Simulation summary

compound	symmetry	case	theory	substitution energy [eV]
Zr5SnSb2	C2/c	In substituting for Sn, 1 in 4	MACE-MPA-0 (machine-learned potential)	0.55